First-principles data

The reaction [C4H9S]* + AlMe3 → Me* + [C4H9S]AlMe2* (AlMe3 = trimethylaluminium) at a full inhibitor layer of butanethiol (bound by BuSH → C4H9S* + ½ H2; 5.7 per nm²), less one molecule per cell, on bare Ru(0001) surface (1.57 nm² supercell) was studied in r2SCAN+rVV10 (remark: not checked against measurements; the top may be a constrained point on the way into the layer), where its transition-state energy (relative to the separated reactants) equals -0.21 eV. Within scalar-relativistic Hartree-Fock, the cesium–thallium neutral-atom pair in isolation (lowest potential curve found, separated-atom asymptote set to zero) (remark: not checked against measurements) is found to have an interaction energy (0.4 Å apart) of 9342.5 eV, an interaction energy (0.45 Å apart) of 6570.5 eV, an interaction energy (0.5 Å apart) of 4784.0 eV, an interaction energy (0.6 Å apart) of 2693.2 eV, an interaction energy (0.7 Å apart) of 1575.3 eV and an interaction energy (0.8 Å apart) of 971.5 eV. Randomly placed Al atoms on Sc sites in Al3Sc in #221 (12.0 defects per 100 lattice sites, i.e. 48% of the Sc sublattice) was studied in DFT-PBEsol, where its root-mean-square displacement of the atoms from their lattice sites equals 0.05 Å and its largest principal strain against the perfect crystal at equal volume (in any cell, uncertain by up to 2 points) equals 0.3 %. Within DFT-HSE06, a substitutional lithium impurity at the hafnium site (LiHf) in baddeleyite-type HfO2 (total magnetization (μB): 2 for q = +1, 1 for q = 0) (remark: the same atoms are lower as another defect; the host also self-traps holes; such energies were too low in their lab check) is found to have a vertical photoionization energy (hole release from charge +1) of 2.10 eV. Within detailed balance with unit sticking on rev-vdW-DF2, Rh(111) with adsorbed Al(CH3)3 (remark: this method missed its lab check on binding energies) is found to have a log10 of the desorption rate constant in s⁻¹ (200 °C) of -5.2, a log10 of the desorption rate constant in s⁻¹ (300 °C) of -1.2 and a log10 of the desorption rate constant in s⁻¹ (400 °C) of 1.6. the polar Pca2₁ phase of HfO2 with 6.25 cat.% Ti (coherent with the (111) plane of the polar phase at -3% biaxial strain, in its own most stable orientation, one SQS supercell (Hf30Ti2O64)) was studied in DFT-PBEsol (remark: not checked against measurements), where its energy relative to the polar Pca21 film equals -1.0 meV per formula unit. Within r2SCAN with semicore states, an O atom (bonded to 3 In at 2.04 to 2.59 Å) in amorphous InGaZnO4 quenched at 3 K/ps (melt-quench model no. 1, without defects) (remark: such values missed their lab check; a learned potential made the glass) is found to have a quadrupole coupling C_Q of ¹⁷O of 5.19 MHz. Within LC-ωPBE-D3(BJ)/SMD//B3LYP-D4, Si–O bond scission by the OH⁻ ion in water for the SiH2(OSiH3)–OSiH3 cluster model of hydrogen silsesquioxane (HSQ) (3 additional explicit H₂O, etchant at 1 mol L⁻¹, associative reaction path) (remark: this method missed its lab check) is found to have a Gibbs energy barrier at 25 °C (largest rise from the reactants or any minimum reached first) of 43.7 kJ/mol and a log10 of the Eyring rate per bond in s⁻¹ (25 °C, 1 mol/L of etchant) of 5.1. Within ωB97M-V//ωB97X-D3(BJ), gaseous GaBr2(CO) (name: dibromo(carbonyl)gallium) (remark: not checked against measurements) is found to have an adiabatic electron affinity (the anion is in loosely held pieces) of 3.14 eV. Within HSE06 ΔSCF on r2SCAN+rVV10 geometries, a surface O atom (bonded to 3 Al; accepting an H bond from O; 2.9 Å below the adsorbate-free surface's top heavy atom) beside intact adsorbed GeCl4 on a-Al2O3 functionalized with OH at 7.2 groups/nm² (0.90 nm⁻² coverage) (remark: its lab check passed, but had no case like this; one small patch, and a learned potential made the glass; the surface is metastable, as it has a lower form; a bond of the surface opens) is found to have a core-level O 1s binding energy (from the vacuum level of the adsorbate-free surface, calibrated to one measured line) of 536.02 eV and a core-level O 1s binding-energy shift (relative to the substrate's own line) of 0.03 eV. interstitial H in amorphous In-Ga-Zn oxide (In:Ga:Zn = 2:1:1) (charge +1, as a hydroxyl whose O is bonded to Ga at 1.89 Å, Zn at 2.17 Å, In at 2.19 Å, with the next O 1.56 Å from H) was studied in DFT-r2SCAN (remark: a learned potential made the glass; this method's wavenumbers just missed their lab check), where its harmonic O-H stretch wavenumber equals 2742 cm-1, its O-H bond length equals 1.012 Å and its Bader charge of H equals 0.63 e. Within ωB97X-D3(BJ), the transition state of the gas-phase silylation WH2Cp2 + SiH4 → WH2(SiH3)Cp + CpH (singlet channel, step 1 out of 2) is found to have a magnitude of the imaginary frequency of 107 cm-1, a W-H distance (additional bond between the two reactants) of 1.81 Å, a W-H Mayer bond order (additional bond between the two reactants) of 0.36 and a total Hirshfeld charge on the first reactant's atoms of 0.02 e.